PET-OMAD-S (machine-learned potential) gives YIn2AlN4 in #82 (remark: without LO-TO splitting) a highest optical phonon frequency at Γ of 628 cm-1.